DFT results

- PtIn2(111) (Fm-3m) on top of BeS(111)A (F-43m), lattice match 2: r2SCAN+rVV10 shortest nearest-neighbor distance across the interface 2.56 angstrom, interface dipole barrier 0.144 eV
- Fm-3m CdF2(110) on P42/mnm SnO2(110), fit 3: r2SCAN+rVV10 W_sep 1.46 J/m², shortest nearest-neighbor distance across the interface 2.03 angstrom, interface dipole barrier -2.52 eV
- Pnnm InS(010) on Cmc21 Sr2Nb2O7(010): r2SCAN+rVV10 with HSE06 band edges ΔEv (InS relative to Sr2Nb2O7) 2.67 eV, ΔEc (InS relative to Sr2Nb2O7) 0.507 eV
- La/Si(110) Schottky junction: r2SCAN with HSE06 band edges n-type SBH 0.418 eV, p-type SBH 0.701 eV; vs measured: La on Si: Schottky barrier for electrons = 0.4 eV (n-type), Schottky barrier for holes = 0.7 eV (p-type)